DFT results

- low-density a-InGaZnO$_4$ (ρ = 5.24 g/cm³), In atom (bonded to 5 O; 3.97 Å from the defect) at interstitial H (charge -1; as H on metal; nearest metals Zn at 1.6 Å, Zn at 1.7 Å, Ga at 2.7 Å, Zn at 3.1 Å and In at 3.1 Å): LAK on r2SCAN geometries (remark: such values missed their lab check, which had only other elements; a learned potential made the glass; usually not the lowest form at this charge) nuclear quadrupole interaction constant C_Q(¹¹⁵In) -338 MHz
- amorphous ternary oxide containing indium and gallium in a mole ratio of 3 to 1, In atom (neighbours O at 2.05, 2.06, 2.28, 2.34 and 2.55 Å; H at 1.88 Å; nearest metal In at 3.19 Å; 1.8 Å from the defect) at an O vacancy holding two H (charge +2; as one H on metal and a hydroxyl; the missing O was bonded to 3 In; nearest metals In at 1.8 Å, In at 2.2 Å, In at 2.3 Å, In at 3.7 Å and In at 3.7 Å): HSE06 on r2SCAN geometries (remark: such values missed their lab check, which had only other elements; a learned potential made the glass) nuclear quadrupole interaction constant C_Q(¹¹⁵In) -330 MHz, η$_Q$ 0.82
- amorphous In-Ga-Zn oxide (In:Ga:Zn = 10:1:1), In atom (bonded to 5 O at 2.08 to 2.20 Å), defect-free, quenched sample 2: r2SCAN with semicore states (remark: such values missed their lab check, which had only other elements; a learned potential made the glass) nuclear quadrupole interaction constant C_Q(¹¹⁵In) 190 MHz
- amorphous 1:4:1 indium-gallium-zinc oxide, In atom (bonded to 6 O; 3.97 Å from the defect) at an O vacancy holding two H (charge +2; as one H on metal and a hydroxyl; the missing O was bonded to 3 Ga; nearest metals Ga at 1.8 Å, Ga at 2.4 Å, Ga at 2.8 Å, Ga at 2.9 Å and Ga at 3.1 Å): r2SCAN meta-GGA (remark: such values missed their lab check, which had only other elements; a learned potential made the glass) nuclear quadrupole interaction constant C_Q(¹¹⁵In) 181 MHz, η$_Q$ 0.50
- amorphous 5:1:6 indium-gallium-zinc oxide, In atom (neighbours O at 2.03, 2.13, 2.22 and 2.24 Å; H at 1.85 Å; nearest metal Ga at 2.85 Å; 1.85 Å from the defect) at an O vacancy holding one H (charge -1; as H on metal; the missing O was bonded to 1 In, 1 Ga and 2 Zn; nearest metals Zn at 2.0 Å, In at 2.1 Å, Zn at 2.3 Å, Ga at 2.4 Å and Zn at 2.9 Å): r2SCAN meta-GGA (remark: such values missed their lab check, which had only other elements; a learned potential made the glass; it may ionize in a larger cell; metals trap two of the electrons, and in HSE06 such forms are almost never as stable as charge +1) nuclear quadrupole interaction constant C_Q(¹¹⁵In) 126 MHz, η$_Q$ 0.53
- amorphous 2:1:3 indium-gallium-zinc oxide, In atom (bonded to 6 O; 2.72 Å from the defect) at interstitial H (charge -1; as a hydroxyl; nearest metals Zn at 2.5 Å, Zn at 2.6 Å, In at 2.7 Å, In at 2.9 Å and Zn at 2.9 Å): r2SCAN meta-GGA (remark: such values missed their lab check, which had only other elements; a learned potential made the glass; it may ionize in a larger cell; metals trap two of the electrons, and in HSE06 such forms are almost never as stable as charge +1) nuclear quadrupole interaction constant C_Q(¹¹⁵In) -221 MHz, η$_Q$ 0.41
- amorphous 2:1:1 indium-gallium-zinc oxide, In atom (bonded to 5 O at 2.04 to 2.23 Å), non-defective cell, melt-quench realization 1: HSE06 on r2SCAN geometries (remark: such values missed their lab check, which had only other elements; a learned potential made the glass) nuclear quadrupole interaction constant C_Q(¹¹⁵In) 182 MHz
- amorphous ternary oxide containing indium and gallium in a mole ratio of 1 to 5, In atom (bonded to 5 O; 3.94 Å from the defect) at an O vacancy holding one H (charge +1; as H on metal; the missing O was bonded to 3 Ga; nearest metals Ga at 1.8 Å, Ga at 2.2 Å, Ga at 2.3 Å, Ga at 2.8 Å and Ga at 3.4 Å): LAK on r2SCAN geometries (remark: such values missed their lab check, which had only other elements; a learned potential made the glass) nuclear quadrupole interaction constant C_Q(¹¹⁵In) -303 MHz
- amorphous ternary oxide containing indium and zinc in a mole ratio of 1 to 1, In atom (bonded to 5 O at 2.08 to 2.27 Å), non-defective cell, melt-quench realization 3: r2SCAN with semicore states (remark: such values missed their lab check, which had only other elements; a learned potential made the glass) nuclear quadrupole interaction constant C_Q(¹¹⁵In) -140 MHz
- amorphous 4:2:3 indium-gallium-zinc oxide, In atom (bonded to 5 O; 2.38 Å from the defect) at an O vacancy (charge +2; the missing O was bonded to 3 In; nearest metals In at 2.3 Å, In at 2.4 Å, In at 2.7 Å, Ga at 3.0 Å and Zn at 3.1 Å): LAK on r2SCAN geometries (remark: such values missed their lab check, which had only other elements; a learned potential made the glass; includes a lasting rearrangement of the glass) nuclear quadrupole interaction constant C_Q(¹¹⁵In) 248 MHz
- amorphous In-Zn oxide (In:Zn = 5:1), In atom (bonded to 6 O; 2.91 Å from the defect) at interstitial H (charge -1; as a hydroxyl; nearest metals Zn at 2.5 Å, In at 2.6 Å, In at 2.8 Å, In at 2.9 Å and In at 2.9 Å): LAK on r2SCAN geometries (remark: such values missed their lab check, which had only other elements; a learned potential made the glass; it may ionize in a larger cell; metals trap two of the electrons, and in HSE06 such forms are almost never as stable as charge +1; includes a lasting rearrangement of the glass) nuclear quadrupole interaction constant C_Q(¹¹⁵In) -168 MHz
- amorphous 4:1:1 indium-gallium-zinc oxide, In atom (with a share of the trapped electrons; neighbours O at 2.11, 2.23, 2.27 and 2.32 Å; nearest metal Zn at 2.53 Å; 2.53 Å from the defect) at interstitial H (charge -1; as a hydroxyl; nearest metals Zn at 2.3 Å, In at 2.5 Å, In at 2.6 Å, In at 2.6 Å and In at 2.8 Å): LAK on r2SCAN geometries (remark: such values missed their lab check, which had only other elements; a learned potential made the glass; it may ionize in a larger cell; metals trap two of the electrons, and in HSE06 such forms are almost never as stable as charge +1) nuclear quadrupole interaction constant C_Q(¹¹⁵In) -330 MHz, η$_Q$ 0.18
- amorphous ternary oxide containing indium and zinc in a mole ratio of 1 to 3, In atom (bonded to 6 O; 3.30 Å from the defect) at an O vacancy holding two H (charge 0; as two H on metals; the missing O was bonded to 2 In and 2 Zn; nearest metals Zn at 1.9 Å, Zn at 2.3 Å, In at 2.4 Å, In at 2.6 Å and Zn at 2.7 Å): LAK on r2SCAN geometries (remark: such values missed their lab check, which had only other elements; a learned potential made the glass; includes a lasting rearrangement of the glass; the sign means little, as η is near 1) nuclear quadrupole interaction constant C_Q(¹¹⁵In) -121 MHz
- amorphous In-Ga oxide (In:Ga = 1:1), In atom (bonded to 6 O; 3.78 Å from the defect) at an O vacancy (charge +2; the missing O was bonded to 2 In and 1 Ga; nearest metals In at 2.1 Å, Ga at 2.5 Å, In at 2.6 Å, In at 3.2 Å and In at 3.3 Å): HSE06 on r2SCAN geometries (remark: such values missed their lab check, which had only other elements; a learned potential made the glass; includes a lasting rearrangement of the glass) nuclear quadrupole interaction constant C_Q(¹¹⁵In) 191 MHz
- amorphous 5:1:3 indium-gallium-zinc oxide, In atom (neighbours O at 2.09, 2.22, 2.24, 2.30 and 2.45 Å; H at 1.79 Å; nearest metal In at 3.11 Å; 1.79 Å from the defect) at an O vacancy holding two H (charge 0; as two H on metals; the missing O was bonded to 3 In and 1 Zn; nearest metals In at 2.0 Å, In at 2.5 Å, Zn at 2.5 Å, In at 2.7 Å and In at 2.8 Å): LAK on r2SCAN geometries (remark: such values missed their lab check, which had only other elements; a learned potential made the glass; includes a lasting rearrangement of the glass) nuclear quadrupole interaction constant C_Q(¹¹⁵In) -379 MHz, η$_Q$ 0.28
- a-In$_2$O$_3$, In atom (neighbours O at 2.10, 2.18, 2.22 and 2.32 Å; H at 1.78 Å; nearest metal In at 3.27 Å; 1.77 Å from the defect) at an O vacancy holding one H (charge +1; as H on metal; the missing O was bonded to 4 In; nearest metals In at 1.8 Å, In at 2.6 Å, In at 2.6 Å, In at 3.6 Å and In at 3.6 Å): LAK on r2SCAN geometries (remark: such values missed their lab check, which had only other elements; a learned potential made the glass; includes a lasting rearrangement of the glass) nuclear quadrupole interaction constant C_Q(¹¹⁵In) -315 MHz, η$_Q$ 0.22
- amorphous 3:1:2 indium-gallium-zinc oxide, In atom (bonded to 6 O at 2.05 to 2.35 Å), non-defective cell, melt-quench realization 6: HSE06 on r2SCAN geometries (remark: such values missed their lab check, which had only other elements; a learned potential made the glass) nuclear quadrupole interaction constant C_Q(¹¹⁵In) -307 MHz
- amorphous 2:1:2 indium-gallium-zinc oxide, In atom (bonded to 5 O; to 6 O without the defect; 3.20 Å from the defect) at an O vacancy holding one H (charge -1; as H on metal; the missing O was bonded to 2 Ga and 1 Zn; nearest metals Zn at 1.7 Å, Ga at 1.8 Å, Ga at 2.6 Å, Zn at 2.9 Å and In at 3.2 Å): LAK on r2SCAN geometries (remark: such values missed their lab check, which had only other elements; a learned potential made the glass; it may ionize in a larger cell; metals trap two of the electrons, and in HSE06 such forms are almost never as stable as charge +1; includes a lasting rearrangement of the glass) nuclear quadrupole interaction constant C_Q(¹¹⁵In) 202 MHz
- amorphous 2:2:1 indium-gallium-zinc oxide, In atom (bonded to 6 O; 3.70 Å from the defect) at interstitial H (charge -1; as a hydroxyl; nearest metals Ga at 2.4 Å, Zn at 2.4 Å, Ga at 2.6 Å, In at 2.8 Å and Zn at 2.9 Å): LAK on r2SCAN geometries (remark: such values missed their lab check, which had only other elements; a learned potential made the glass; it may ionize in a larger cell; metals trap two of the electrons, and in HSE06 such forms are almost never as stable as charge +1; the sign means little, as η is near 1) nuclear quadrupole interaction constant C_Q(¹¹⁵In) -274 MHz
- amorphous 1:2:1 indium-gallium-zinc oxide, In atom (bonded to 6 O; 3.46 Å from the defect) at an O vacancy holding one H (charge +1; as H on metal; the missing O was bonded to 1 Ga and 3 Zn; nearest metals Zn at 1.7 Å, Zn at 1.9 Å, Zn at 2.1 Å, Ga at 2.7 Å and In at 3.5 Å): r2SCAN meta-GGA (remark: such values missed their lab check, which had only other elements; a learned potential made the glass) nuclear quadrupole interaction constant C_Q(¹¹⁵In) 126 MHz, η$_Q$ 0.74
- amorphous In-Ga-Zn oxide (In:Ga:Zn = 2:3:1), In atom (bonded to 5 O and 1 H; to 6 O without the defect; 1.94 Å from the defect) at an O vacancy holding one H (charge +1; as H on metal; the missing O was bonded to 1 In and 2 Ga; nearest metals Ga at 2.0 Å, In at 2.0 Å, Ga at 2.4 Å, Ga at 3.5 Å and Zn at 3.5 Å): LAK on r2SCAN geometries (remark: such values missed their lab check, which had only other elements; a learned potential made the glass) nuclear quadrupole interaction constant C_Q(¹¹⁵In) 193 MHz
- amorphous ternary oxide containing indium and gallium in a mole ratio of 1 to 2, In atom (bonded to 6 O at 2.09 to 2.41 Å), non-defective cell, melt-quench realization 2: r2SCAN with semicore states (remark: such values missed their lab check, which had only other elements; a learned potential made the glass; the sign means little, as η is near 1) nuclear quadrupole interaction constant C_Q(¹¹⁵In) -175 MHz
- amorphous 3:2:1 indium-gallium-zinc oxide, In atom (neighbours O at 2.02, 2.07, 2.17, 2.22, 2.35 and 2.49 Å; nearest metal In at 3.09 Å; 2.64 Å from the defect) at interstitial H (charge +1; as a hydroxyl; nearest metals Ga at 2.4 Å, In at 2.6 Å, In at 2.9 Å, In at 2.9 Å and In at 3.1 Å): r2SCAN meta-GGA (remark: such values missed their lab check, which had only other elements; a learned potential made the glass; includes a lasting rearrangement of the glass; the sign means little, as η is near 1) nuclear quadrupole interaction constant C_Q(¹¹⁵In) 366 MHz, η$_Q$ 0.97
- amorphous 1:3:6 indium-gallium-zinc oxide, In atom (bonded to 6 O at 2.13 to 2.30 Å), non-defective cell, melt-quench realization 4: r2SCAN meta-GGA (remark: such values missed their lab check, which had only other elements; a learned potential made the glass) nuclear quadrupole interaction constant C_Q(¹¹⁵In) 182 MHz, η$_Q$ 0.89